First-principles data

With SevenNet-l3i5+D3(BJ) (machine-learned potential), we obtain for the (001) surface of Ca2MgO3 [Immm] (19.5 Å film) a surface energy γ of 1.7 J m-2. Calculations on Ba₃SiO (001) [Pnma, No. 62] (11.1 Å thick layer) with DFT-PBEsol yield a surface energy γ of 0.5 J m-2. Calculations on the (110) surface of Mg4Au3Ga [P4/mmm] (4.6 Å film) with r2SCAN+SOC (remark: doubtful: it includes the strain energy of another functional's geometry) yield a surface energy γ of 0.8 J m-2. Calculations on Sn₂AsTe (112̄0) [R3m, No. 160] (4.1 Å thick layer) with PET-MAD-S 1.6 (machine-learned potential) yield a surface energy γ of 0.3 J m-2. With HISS, we obtain for the (10-10) surface of Ni5Al [P-62m] (14.9 Å film) (remark: doubtful: it includes the strain energy of another functional's geometry) a surface energy γ of 0.9 J m-2. Calculations on ZrTa₅Nb₄ (110) [P4/mmm, No. 123] (9.3 Å thick layer) with r2SCAN+SOC (remark: doubtful: it includes the strain energy of another functional's geometry) yield a surface energy γ of 2.2 J m-2. Calculations on Sc₆Ga₂N (111) [Fm3̄m, No. 225] (20.1 Å thick layer) with DFT (LDA) (remark: doubtful: it includes the strain energy of another functional's geometry) yield a surface energy γ of 1.5 J m-2. With TM, we obtain for LaPt₂Zn₄ (100) [P4₂/mnm, No. 136] (11.3 Å thick layer) (remark: doubtful: it includes the strain energy of another functional's geometry) a surface energy γ of 1.9 J m-2. With vdW-DF-cx, we obtain for MgHfNiZn (110) [F4̄3m, No. 216] (8.9 Å thick layer) (remark: doubtful: it includes the strain energy of another functional's geometry) a surface energy γ of 2.0 J m-2. Calculations on In₂F₃ (010) [C2/m, No. 12] (8.6 Å thick layer) with PET-MAD-S 1.6 (machine-learned potential) yield a surface energy γ of 0.3 J m-2. Calculations on the (010) surface of FeCoSi [Pnma] (7.4 Å film) with vdW-DF2 (remark: doubtful: it includes the strain energy of another functional's geometry) yield a surface energy γ of 1.3 J m-2. Calculations on the (10-10) surface of Pd2AuZn6 [P-62m] (19.1 Å film) with DFT-PBEsol yield a surface energy γ of 1.3 J m-2. With SOGGA, we obtain for CoPd₂ (001) [I4/mmm, No. 139] (11.1 Å thick layer) (remark: doubtful: it includes the strain energy of another functional's geometry) a surface energy γ of 1.9 J m-2. With vdW-DF2, we obtain for the (100) surface of Cu2AlTeSe2 [Cmc21] (11.8 Å film) (remark: doubtful: it includes the strain energy of another functional's geometry) a surface energy γ of 0.4 J m-2. Calculations on Ti₂Nb₂C₃N (112̄0) [R3̄m, No. 166] (7.7 Å thick layer) with DFT-r2SCAN yield a surface energy γ of 3.3 J m-2. Calculations on Nb₂CrRuN₂ (110) [P4mm, No. 99] (8.5 Å thick layer) with BEEF-vdW (remark: doubtful: it includes the strain energy of another functional's geometry) yield a surface energy γ of 1.9 J m-2. Calculations on Ti₄Ir₃ (101̄0) [P6₃/m, No. 176] (12.9 Å thick layer) with PET-OMAD-S (machine-learned potential) yield a surface energy γ of 2.5 J m-2. Calculations on Ag₂Al (100) [C2/c, No. 15] (14.2 Å thick layer) with BEEF-vdW (remark: doubtful: it includes the strain energy of another functional's geometry) yield a surface energy γ of 0.9 J m-2. Calculations on the (11-20) surface of TaFeB4 [P6/mmm] (7.7 Å film) with PET-OMat-S (machine-learned potential) yield a surface energy γ of 2.3 J m-2. With HISS, we obtain for Pt₃Sn₄ (001) [C2/m, No. 12] (10.8 Å thick layer) (remark: doubtful: it includes the strain energy of another functional's geometry) a surface energy γ of 1.0 J m-2. Calculations on the (010) surface of SiGe2N4 [P21/m] (7.6 Å film) with DFT-r2SCAN yield a surface energy γ of 2.5 J m-2. With DFT (LDA), we obtain for the (110) surface of BaSrMgAs2 [Cmc21] (13.1 Å film) (remark: doubtful: it includes the strain energy of another functional's geometry) a surface energy γ of 0.9 J m-2. Calculations on Nb₃MoCN₂ (100) [Immm, No. 71] (4.4 Å thick layer) with WC (remark: doubtful: it includes the strain energy of another functional's geometry) yield a surface energy γ of 1.8 J m-2. Calculations on NbSe₄ (100) [P4/mcc, No. 124] (5.9 Å thick layer) with DFT-r2SCAN (remark: doubtful: it includes the strain energy of another functional's geometry) yield a surface energy γ of 0.0 J m-2. Calculations on the (11-20) surface of Mo2GaB [P63/mmc] (7.7 Å film) with DFT-r2SCAN yield a surface energy γ of 2.9 J m-2. Calculations on HgGeSb₂ (110) [I4̄2d, No. 122] (4.5 Å thick layer) with DFT-HSE06 (remark: doubtful: it includes the strain energy of another functional's geometry) yield a surface energy γ of 0.3 J m-2. Calculations on In₂AlSb₃ (010) [Cm, No. 8] (11.5 Å thick layer) with PET-OMat-S (machine-learned potential) yield a surface energy γ of 0.2 J m-2. Calculations on Sc₄ZrN₅ (010) [Immm, No. 71] (6.7 Å thick layer) with HSE12s (remark: doubtful: it includes the strain energy of another functional's geometry) yield a surface energy γ of 1.5 J m-2. With EAM (force field), we obtain for TiTa₄Mo₅ (110) [P4/mmm, No. 123] (6.8 Å thick layer) a surface energy γ of 2.1 J m-2. Calculations on LaRuZn (101̄0) [P6̄2m, No. 189] (6.0 Å thick layer) with PET-MAD-S 1.6 (machine-learned potential) yield a surface energy γ of 1.1 J m-2. With DFT-r2SCAN, we obtain for Ag₃Sn (0001) [P6₃/mmc, No. 194] (9.5 Å thick layer) a surface energy γ of 0.7 J m-2. Calculations on the (010) surface of YTaN2O [Pmc21] (6.1 Å film) with SevenNet-0 (machine-learned potential) yield a surface energy γ of 0.6 J m-2.